Computed values

formula & case & theory & remark & result \\
\hline
reaction Ru(C6H6)(chd)* → Ru(cyclo[CCHCHCHCHCH])(chd)* + H* on Ru(0001) precovered with 7.5 NH per nm² & 1.59 nm² cell, chd: 1,3-cyclohexadiene & harmonic transition-state theory on RPBE//rev-vdW-DF2 & may be too fast, as any rise to the separated fragments isn't counted; the reactant is unbound in this method, so this means little & decadic logarithm of the forward rate coefficient in s⁻¹ at 200 °C -1.8; decadic logarithm of the forward rate coefficient in s⁻¹ at 300 °C 0.6; decadic logarithm of the forward rate coefficient in s⁻¹ at 400 °C 2.3 \\
loss of one H atom from adsorbed SiHN(CH₃)₂ to the Mo(110) surface, leaving SiN(CH₃)₂* and H* & - & harmonic transition-state theory on rev-vdW-DF2 & this method missed its lab check on barriers & decadic logarithm of the forward rate coefficient in s⁻¹ at 200 °C 13.0; decadic logarithm of the forward rate coefficient in s⁻¹ at 300 °C 13.0; decadic logarithm of the forward rate coefficient in s⁻¹ at 400 °C 13.0; log₁₀(k_−1/s⁻¹), reverse step, per site with θ = 1 for each reacting adsorbate, T = 300 °C 9.5 \\